DFT results

NpAu2Ge2 (I4/mmm)
functional: r²SCAN
remark: not the ground state; doubtful: the cell isn't fully relaxed
near-Fermi-level density of states (DOS, window half-width ≈ 0.2 eV): 0.265 states/eV per atom
spin polarization near EF: 4.28 %
max. atomic spin moment ms: 3.973 Bohr magnetons

CoAg₂Sn₄ (C2/m, monoclinic)
functional: r2SCAN+rVV10
near-Fermi-level density of states (DOS, window half-width ≈ 0.2 eV): 0.310 states/eV per atom

Ag4Cu3Al (I4/mmm), +3.6% uniaxial strain along [001], other dimensions held
functional: GGA-PBEsol
near-Fermi-level density of states (DOS, window half-width ≈ 0.2 eV): 0.290 states/eV per atom
strain energy per atom: 8.242 meV atom⁻¹
σ (uniaxial, tension positive): 4.974 GPa

MnMo₇ (P4/mmm, tetragonal), biaxial ε∥ = -0.8%, (100) plane
functional: LDA
near-Fermi-level density of states (DOS, window half-width ≈ 0.2 eV): 0.884 states/eV per atom
spin polarization near EF: 7.49 %
max. atomic spin moment ms: 0.345 Bohr magnetons

HfLi₄Zn (F-43m, cubic)
functional: LDA
near-Fermi-level density of states (DOS, window half-width ≈ 0.2 eV): 0.367 states/eV per atom

TiP (Fm-3m, cubic), cell parameters taken from ScP
functional: mTASK
near-Fermi-level density of states (DOS, window half-width ≈ 0.2 eV): 0.884 states/eV per atom
mean Fermi velocity ⟨vF⟩: 4.602 10⁵ m/s

Zr₆CrAs₂ (P-62m, hexagonal)
functional: LDA
near-Fermi-level density of states (DOS, window half-width ≈ 0.2 eV): 0.885 states/eV per atom

K₂NiCl₄ (I4/mmm, tetragonal)
functional: AM05
near-Fermi-level density of states (DOS, window half-width ≈ 0.2 eV): 0.271 states/eV per atom
spin polarization near EF: 15.37 %
max. atomic spin moment ms: 0.337 Bohr magnetons